Simulation summary

crystal, theory, remark, result
non-crystalline (TiO2)0.85(TeO2)0.15, r2SCAN, a learned potential made the glass, static dielectric constant 27.9
non-crystalline (SiO2)0.715(ZrO2)0.249(B2O3)0.036, r2SCAN, a learned potential made the glass, static dielectric constant 5.93
"non-crystalline B5C95 (at.%, mass density 3.090 g cm⁻³)", r2SCAN+rVV10, a learned potential made the glass, Young's modulus 688 GPa; mean coordination 3.73; mean bond length 1.535 Å; formation energy 0.578 eV/atom; pressure 7.0 GPa
a-Fe55Co20Y5B20 (at.%), r2SCAN, a learned potential made the glass, density 7.249 g/cm³; mean coordination 12.1; mean bond length 2.513 Å; formation energy -0.00260 eV/atom
non-crystalline Ge25As10S65 (at.%), HSE06, a learned potential made the glass, computed gap without tail states 3.02 eV
non-crystalline (TiO2)0.864(Bi2O3)0.068(Nb2O5)0.068, r2SCAN, a learned potential made the glass, static dielectric constant 32.5
a-Fe39Co37B24 (at.%), r2SCAN, a learned potential made the glass, density 7.719 g/cm³; mean coordination 12.1; mean bond length 2.418 Å; formation energy -0.00512 eV/atom
non-crystalline Ge50Te36S14 (at.%), r2SCAN, a learned potential made the glass, static dielectric constant 26.8
amorphous Sb26Ge15Se50Te9, r2SCAN+rVV10, a learned potential made the glass, density 4.995 g/cm³; Young's modulus 18.7 GPa; mean coordination 2.62; mean bond length 2.584 Å; formation energy -0.150 eV/atom
non-crystalline Ge40Si20Te13Se27 (at.%), r2SCAN+rVV10, a learned potential made the glass, density 4.485 g/cm³; Young's modulus 40.9 GPa; mean coordination 3.20; mean bond length 2.462 Å; formation energy -0.0363 eV/atom
non-crystalline (SnO2)0.79(HfO2)0.21, r2SCAN+rVV10, a learned potential made the glass, density 7.196 g/cm³; Young's modulus 141 GPa; mean coordination of the cations 6.02; mean bond length 2.078 Å; formation energy -2.16 eV/atom
non-crystalline (ZnO)0.56(GeO2)0.28(WO3)0.16, r2SCAN, a learned potential made the glass, static dielectric constant 11.7
non-crystalline (TiO2)0.729(Bi2O3)0.176(GeO2)0.094, r2SCAN+rVV10, a learned potential made the glass, density 5.652 g/cm³; Young's modulus 83.2 GPa; mean coordination of the cations 5.56; mean bond length 2.058 Å; formation energy -2.66 eV/atom
non-crystalline Mg0.5Si0.5O1.167N0.222, HSE06, a learned potential made the glass, computed gap with tail states 4.21 eV
non-crystalline Ge46Te54 (at.%), r2SCAN with HSE06's shift, a learned potential made the glass, refractive index at 1550 nm 4.768
non-crystalline (ZnO)0.655(In2O3)0.13(WO3)0.215, r2SCAN with HSE06's shift, a learned potential made the glass, computed Tauc gap 3.24 eV; refractive index at 633 nm 2.047